monoclinic CrNbO4 [C2/m] by r2SCAN+U => average spin moment per Cr atom including induced moments 3 Bohr magnetons
BaSrGeO4 [P21/m] by r2SCAN => effective mass of electrons 0.45 m_e
monoclinic Ca8Pd2Bi [C2/m] by r2SCAN => Bader partial charge averaged over Ca sites 1.15 e, Bader partial charge averaged over Pd sites -3.39 e, Bader partial charge averaged over Bi sites -2.40 e
monoclinic K3Ca(CO3)(PO4) [P2_1/m] by r2SCAN+SOC => SOC-induced valence-band spin splitting 0.00 meV, valence-band spin-splitting strength αv 0.00 eV Å, conduction-band spin splitting 0.00 meV, SOC-induced spin-splitting parameter α (conduction band) 0.00 eV Å